crystal, space group, case, functional, remark, Se 3d core-level shift (CLS) referenced to the ideal bulk crystal [eV], initial-state contribution to the Se 3d core-level shift relative to the perfect crystal [eV], core-hole screening component of the selenium 3d XPS chemical shift vs. the defect-free crystal [eV]
2H-tungsten diselenide, "P63/mmc, No. 194", "selenium divacancy (v_Se–v_Se), 2H polytype, at the measured lattice, charge 0, atom: Se with 3 W at 2.51 to 2.56 Å, 3.2 Å from the defect", r2SCAN ΔSCF, "such values missed their lab check, which had only other elements", 0.08, 0.11, -0.03